Calculated properties

crystal & symmetry & case & method & result \\
\hline
HfTiMoCu & P4mm & (110) surface, 6.9 Å film & DFT-r2SCAN & electronic DOS in a window of about ±0.2 eV centered on the Fermi energy 0.989 states/eV per atom \\
LuAlO3 & Imma & Cd substituting for Al, 1 in 8 & DD-r2SCANH & computed maximum gap around the Fermi energy 5.158 eV; computed HOMO-LUMO energy gap ΔEHL 1.508 eV; M_tot per cell 1 μB; maximum local spin moment 0.181 μB \\